Calculations on the ScGe(001) surface (Cmcm) (11.2 Å thick film) with DFT (LDA) (remark: doubtful: it includes the strain energy of another functional's geometry) yield a surface energy of 1.56 J/m2.